Simulation summary

formula & symmetry & method & hole mass 5° off the a-axis [m₀] \\
\hline
C$_{16}$H$_{28}$N$_{2}$NiO$_{10}$S$_{4}$ & #2 & r2SCAN+rVV10 & 8.9 \\